low-density amorphous structure of InGaZnO4 at 5.53 grams per cubic centimetre, 10 non-hydroxyl O atoms (those within 4 Å of the defect) at interstitial H (charge -1; as a hydroxyl; nearest metals Ga at 2.3 Å, Zn at 2.4 Å, Zn at 2.7 Å, Ga at 2.8 Å and In at 2.9 Å) by r2SCAN meta-GGA (remark: not checked against measurements; a learned potential made the glass; metals trap two of the electrons, and in HSE06 such forms are almost never as stable as charge +1; without the cell's charged background, about 0.2 eV higher per unit of positive charge) => mean O 1s ΔBE (initial state, same atoms, defective minus defect-free) 0.17 eV